Cs2Ba3Bi4 in P2_1/c / r2SCAN+rVV10 / G: 14 GPa / elastic modulus: 34 GPa
AlWO2Cl4 in C2/m / r2SCAN+U+rVV10 / G: 33 GPa / elastic modulus: 80 GPa
Mg2Al4Se7S in R3m / r²SCAN / G: 16 GPa / elastic modulus: 40 GPa
Li2PtCu in F-43m / r²SCAN / G: 32.4 GPa / elastic modulus: 86.9 GPa